Simulation summary

Compound; Space group; Case; Functional; Remark; Result
Ag2CuAl3; P-3m1; on the lattice of Pd2CuAl3; rSCAN; -; density of states within about 0.2 eV of the Fermi energy 0.312 states/eV per atom
Mg2Cu2Al; Immm; on the lattice of Mg2Pd2Al; r2SCAN meta-GGA; -; "density of states within about 0.2 eV of the Fermi energy 0.280 states/eV per atom; Drude plasma energy ħω_p averaged over directions 6.724 eV; bulk resistivity × MFP, directional mean 11.53 10⁻¹⁶ Ω m²"
Ca2PdAu; Fm-3m; +1% biaxial strain in the (110) plane, other dimensions held; GGA-PBEsol; -; "density of states within about 0.2 eV of the Fermi energy 0.465 states/eV per atom; Fermi-surface average of vF 6.872 10⁵ m/s; strain energy per atom 1.837 meV atom⁻¹; mean in-plane stress σ∥ (positive = tensile) 1.286 GPa"
Zr3RuAl3Sn2; P-62m; -; HSE06 hybrid DFT; -; density of states within about 0.2 eV of the Fermi energy 0.420 states/eV per atom
Al₂In₂N₃Sb; Pm; ε_biax = -1.5% in the (100) plane; GGA-PBEsol; -; "density of states within about 0.2 eV of the Fermi energy 0.176 states/eV per atom; mean in-plane stress σ∥ (positive = tensile) -2.872 GPa"
PtNi2; Cmcm; -; HSE06 hybrid DFT; -; "density of states within about 0.2 eV of the Fermi energy 0.312 states/eV per atom; near-EF spin polarization -16.11 %; maximum site-projected spin moment 1.189 Bohr magnetons"
Ir₅Ta₃; Amm2; -; GGA-PBEsol; -; density of states within about 0.2 eV of the Fermi energy 0.557 states/eV per atom
Pt₃RhZn₄; P4/mmm; +3% shear, axes [100] and [001]; WC; -; density of states within about 0.2 eV of the Fermi energy 0.220 states/eV per atom
body-centered cubic vanadium metal; -; +1.5% uniaxial strain parallel to [111]; r2SCAN meta-GGA; doubtful: the average over energy may be far from the value at the Fermi level itself, and can even change the other way; density of states within about 0.2 eV of the Fermi energy 1.698 states/eV per atom
Ir3Co; Pm-3m; on the lattice of Ir3Rh; PBEsol+SOC; -; "density of states within about 0.2 eV of the Fermi energy 1.509 states/eV per atom; maximum site-projected spin moment 0.009 Bohr magnetons"
AgInZnZr; P4mm; -; HSE06 hybrid DFT; -; "density of states within about 0.2 eV of the Fermi energy 0.381 states/eV per atom; Fermi-surface average of vF 6.358 10⁵ m/s; shear modulus (VRH average) 41.72 GPa; E_Hill 108.9 GPa; C11 135.4 GPa; C12 70.82 GPa"
TiVCr4; F-43m; on the lattice of TiTaCr4; DFT-LDA; -; density of states within about 0.2 eV of the Fermi energy 0.770 states/eV per atom